First-principles data

VASP (PBEsol, Makov-Payne) predicts that Y$_{2}$O$_{3}$ with 4-fold coordinated oxygen next to niobium and gallium for Δμ(O) = −3 eV (remark: Fermi level 2 eV below the conduction edge) has a ΔE$_{f}$ of 0.0620 eV.